Computed values

formula	space group	system	functional	remark	result
Fr₂Na₃LiP₂ (francium sodium lithium phosphide)	Pm, No. 6	-	PBEsol	-	mean atomic volume 30.1 Å^3/atom
Li2Mg2BiAs	P-4m2	In substituting for Mg, 1 in 8	WC	doubtful: it includes the strain energy of another functional's geometry	ΔE_sub 1.30 eV
CaAuAl₄Ge₂ (calcium gold aluminum germanide)	R-3m, No. 166	substitutional Pb on the Al site (next to 1 Au and 3 Ge), site fraction 1/16	PBEsol	-	near-Fermi-level density of states (DOS, window half-width ≈ 0.4 eV) 0.200 states/eV per atom
V₅B₂P	I4/mcm, No. 140	neutral P monovacancy, periodic cell with 32 atoms	HSE12s	-	near-Fermi-level density of states (DOS, window half-width ≈ 0.4 eV) 0.336 states/eV per atom
Ti2Mo3S10	Cm	sheet, 1 layer	HSE06+D3(BJ)	doubtful: the gap is so narrow that the bands may be crossed or inverted	calculated bandgap energy 0.10 eV
Sc₅ZrRh₄ intermetallic	P4/mmm, No. 123	-	GAM	-	near-Fermi-level density of states (DOS, window half-width ≈ 0.4 eV) 0.707 states/eV per atom
CdHgZnS₃ (cadmium mercury zinc sulfide)	Pmm2, No. 25	substitutional Au on the Zn site (site 2 of 2), site fraction 1/4	r2SCAN-L	doubtful: it includes the strain energy of another functional's geometry	ΔE_sub 2.64 eV
Nb5VW4	P4/mmm	(101) surface, 9.4 Å film	vdW-DF3-opt1	-	work function φ 4.07 eV
Co₃PtNi₂ intermetallic	P3m1, No. 156	-	PET-OMat-S (machine-learned potential)	without LO-TO splitting	highest Γ-point phonon frequency 282 1/cm
K₄Ag₂Au₂SeS₃	Imm2, No. 44	-	MACE-MPA-0 (machine-learned potential)	-	transverse wave speed cT in a polycrystalline solid 1.776 km s⁻¹; Debye temperature ΘD from the average sound velocity 197.2 K
Sc3NiZn2	Cmmm	(100) surface, 11.6 Å film	N12	doubtful: it includes the strain energy of another functional's geometry	surface energy σ 1.38 J m-2
Sc₄Ni₂GaGe₄ (scandium nickel gallium germanide)	C2/m, No. 12	(110)-oriented surface, 7.6 Å thick film	SevenNet-0 (machine-learned potential)	-	surface energy σ 1.33 J m-2
CdI2	R-3m	sheet, 4 layers	rVV10	-	EA 4.26 eV
SrGaTaO₅ (strontium gallium tantalum oxide)	C2/c, No. 15	-	r2SCAN	-	harmonic mean of the directional hole effective masses 2.567 m_0; median photon energy hν for optical transitions 8.996 eV
Pt4AuCu	P4/mmm	-	r2SCAN+SOC	-	mean atomic volume 15.0 Å^3/atom
Nb₄B₂SnGe	P-6m2, No. 187	(11-20)-oriented surface, 4.9 Å thick film	HSE06	doubtful: it includes the strain energy of another functional's geometry	surface energy σ 2.59 J m-2
Mg₄Ag₅Bi intermetallic	P4/mmm, No. 123	substitutional Sb on the Bi site, site fraction 1/4	PBEsol	doubtful	near-Fermi-level density of states (DOS, window half-width ≈ 0.4 eV) 0.272 states/eV per atom
La4NiGa3	Pmm2	Y substituting for La (9-fold site), 1 in 16	r2SCAN	-	cell length a 4.311 Å; b-axis lattice constant 4.573 Å; unit-cell edge length c 10.63 Å; avg. dopant–NN distance (9 neighbors) 3.210 Å; per-atom volume change ΔV/V0 -0.946 %
silver aluminum disulfide (AgAlS₂)	Pna2₁, No. 33	(010)-oriented surface, 3.9 Å thick film	LDA	-	ionization potential 6.48 eV
Ti₂Sn₃S₆Se₄	C2/m, No. 12	-	rVV10	-	incompressibility 34 GPa
Zr₄NiCu intermetallic	P4/mcc, No. 124	neutral Cu monovacancy, 24-atom cell, chemical potentials of the pure elements	r2SCAN	-	defect formation enthalpy ΔHf 1.21 eV
rhombohedral elemental antimony	-	substitutional Mg impurity, site fraction 1/32	r2SCAN	-	near-Fermi-level density of states (DOS, window half-width ≈ 0.4 eV) 0.198 states/eV per atom
Ni₄Ag₃In₃ intermetallic	P-3m1, No. 164	neutral C in an interstitial position, periodic cell with 30 atoms	r2SCAN+rVV10	-	near-Fermi-level density of states (DOS, window half-width ≈ 0.4 eV) 0.511 states/eV per atom
Mn₂Fe₂Co intermetallic	Fmmm, No. 69	(010)-oriented surface, 3.9 Å thick film	PET-OMat-S (machine-learned potential)	-	surface energy σ 2.39 J m-2